Formula & Space group & System & Method & Distance between the In-P neighbours that the load stretches most (at 15% tensile strain) [Å] & Distance between the In-P neighbours that the load stretches most (at 18% tensile strain) [Å] & Distance between the In-P neighbours that the load stretches most (at 21% tensile strain) [Å] & Distance between the In-P neighbours that the load stretches most (at 24% tensile strain) [Å] & Distance between the In-P neighbours that the load stretches most (at 27% tensile strain) [Å] & Distance between the In-P neighbours that the load stretches most (at 30% tensile strain) [Å] \\
\hline
InP & No. 216 & in uniaxial strain normal to (100), lateral lattice held & DFT (r2SCAN) & 2.691 & 2.720 & 2.748 & 2.777 & 2.807 & 2.836 \\